First-principles data

gaseous RuF(CO), name: carbonylfluororuthenium by binary-encounter-Bethe (BEB) theory on Hartree-Fock orbitals with an ωB97M-V threshold (remark: not checked against measurements; its ionization threshold is unsure) -> electron-impact total ionization cross section (TICS) at 10 eV 0.0433 Å², electron-impact total ionization cross section (TICS) at 12 eV 0.306 Å²
single Y adatom on uncoated AlN(101̄0) by rev-vdW-DF2 (remark: the same calculation in r2SCAN+rVV10 missed its lab check on barriers) -> hopping barrier along the easiest diffusion direction 0.739 eV, hopping barrier in the direction with the second-lowest diffusion barrier 2.618 eV
α-Al2O3 (R-3c), C on Al's site next to La on Al's site, in its lowest form at each charge by HSE06 hybrid DFT (remark: not checked against measurements) -> ΔV_rel (q = +2, EF = EV) 19.4 Å³, relaxation volume in charge state +2 with the Fermi level at the conduction band minimum 35.8 Å³
clean GaN(101̄0) surface, ordered monolayer of the amine C8H19N (R-NH2 → RNH2*, R = octyl), grafting density 3.04 molecules/nm², 1 per simulation cell by r²SCAN+rVV10 on rev-vdW-DF2 geometries (remark: this kind of calculation missed its lab check; such changes were mostly too negative; protons moved, so the layer isn't quite the equation's product) -> coating-induced vacuum level shift without band bending -0.70 eV
monoclinic (P21/c) HfO2 with Sr on 6.25% of the cation sites and Nb on 12.5% of the cation sites, stress-free, one quasi-random Hf26Nb4Sr2O64 cell by HSE06 hybrid DFT -> average low-frequency dielectric constant at constant strain 19.4, lowest principal static dielectric constant at constant strain 15.5, intermediate principal static κ at fixed strain 20.8, maximum principal static dielectric constant, strain-clamped 22.0
interstitial H in loosely packed, low-density amorphous InGaZnO₄ (5.53 g/cm³), 168-atom supercell, sample 1 by HISS + transition-state theory with r²SCAN prefactors (remark: a learned potential made the glass; the activation energy is too high, to judge by measurements) -> log10 D0 (cm²/s), q = +1, 100–400 °C -0.9
gaseous CF2=CH, name: 2,2-difluorovinyl radical by binary-encounter-Bethe (BEB) theory on G0W0 levels//ωB97X-D3(BJ) (remark: not checked against measurements) -> electron-impact total ionization cross section (TICS) at 12 eV 0.110 Å², electron-impact total ionization cross section (TICS) at 15 eV 0.489 Å², electron-impact total ionization cross section (TICS) at 20 eV 1.32 Å², electron-impact total ionization cross section (TICS) at 30 eV 3.20 Å², electron-impact total ionization cross section (TICS) at 50 eV 5.16 Å², electron-impact total ionization cross section (TICS) at 70 eV 5.89 Å²
initially bare tetragonal SrTiO3(001), SrO-ended, after replacing 5.0 O per nm² by S, reaction O(surface) + 1/2 S2(g) → S(surface) + 1/2 O2(g), 1.21 nm² cell by HSE06//r²SCAN+rVV10 (remark: not checked against measurements) -> mean reaction energy between zero coverage and this coverage 0.85 eV